Simulation summary

trimethyl(pyrrolidino)silane adsorbed on α-cristobalite SiO2(101) with 2.4 OSiMe3 and 2.4 OH per nm², coverage 0.61 per nm², intact; r2SCAN+rVV10 (remark: not checked against measurements; distant slab atoms move, so it may depend on the cell's size; one of several forms of this termination); adsorption energy E_ads (negative = exothermic) -0.65 eV